Simulation summary

formula & space group & case & functional & remark & defect formation enthalpy with the Fermi energy at midgap [eV] & lowest-formation-energy charge state at midgap [e] \\
\hline
orthorhombic perovskite PbZrO₃ & Pbam, no. 55 & Pt in an interstitial position, atoms exchanged with reservoirs of the pure elements & r2SCAN with HSE06 band edges & a lower state may be missing; not checked against measurements & 2.51 & 0.00 \\